Computed values

tetragonal RuB (ruthenium boride) (#109) by PET-OMAD-S (machine-learned potential) => volume 10.0 Å³ per atom
CuO (P42/mmc), Ge substituting for Cu, 1 in 16 by LDA+U+SOC => density of states within about 0.4 eV of the Fermi level 0.514 states/eV per atom
orthorhombic YCoGe2 (yttrium cobalt germanide) (#63), (100) surface plane, 10.2 Å film by optB86b-vdW => work function 4.30 eV
TaW4MoN6 (P3m1), neutral Ta vacancy, 48-atom cell, from the pure elements by r2SCAN (remark: doubtful: a reported test of magnetic order or of stability may not show what is said of it) => formation energy -0.27 eV
NbFe4B2, (100) film, about 8 Å thick (on the ordered crystal's own axes), with Os for the outermost Fe by PBEsol+DMFT => largest lasting moment of a d shell in the paramagnet 0.481 μB, largest instantaneous moment of a d shell 1.820 μB, mass enhancement of the quasiparticles 1.307
orthorhombic BaMgAl2Si (barium magnesium aluminum silicide) (#44) by r2SCAN => lattice constant a 4.594 Å, lattice constant b 4.632 Å, lattice constant c 11.13 Å, density 3.416 g/cm³, mean distance to the nearest neighbour 2.818 Å, shortest distance between two atoms 2.559 Å
cubic intermetallic ScRh3 (#221), (311) surface plane, 4.7 Å film by HSE06 (remark: doubtful: it includes the strain energy of another functional's geometry) => surface energy 2.35 J/m²
V8Sn (I4/mmm) by PBEsol => density of states within about 0.4 eV of the Fermi level 1.220 states/eV per atom
orthorhombic CsYbI3 (cesium ytterbium iodide) (#62), point defect Br_I (4-fold site), 1 in 24 by HSE06 (remark: doubtful) => lattice constant a 8.847 Å, lattice constant b 12.28 Å, lattice constant c 8.634 Å, mean distance from the doped site to its 2 nearest neighbours 2.976 Å
orthorhombic intermetallic La2Rh2Au (#65), (110) surface plane, 3.8 Å film by HISS (remark: doubtful: it includes the strain energy of another functional's geometry) => surface energy 1.04 J/m²
rhombohedral Pd2NiGe4 (palladium nickel germanide) (#166) by PET-OMat-S (machine-learned potential) => volume 17.0 Å³ per atom
hexagonal ZrNbAlC (zirconium niobium aluminum carbide) (#186), point defect Ge_Al, 1 in 8 by r2SCAN => density of states within about 0.4 eV of the Fermi level 0.336 states/eV per atom
orthorhombic CaGe2O5 (#55) by RS-DDH => computed widest gap near the Fermi level 5.870 eV, computed gap between filled and empty levels 5.870 eV
tetragonal BaLaCo2O5 (barium lanthanum cobalt oxide) (#123) by PBEsol (remark: doubtful) => volume 12.4 Å³ per atom
hexagonal KLuO2 (potassium lutetium oxide) (#194), (11-20) surface plane, 5.0 Å film by HSE06 => mean distance to the nearest neighbour 2.233 Å, distance between the film's outermost nuclei 4.644 Å, shortest distance between two atoms 2.103 Å
Fe2CoNi3 (P-3m1) by LDA (remark: doubtful: it includes the strain energy of another functional's geometry) => formation energy 0.03 eV per atom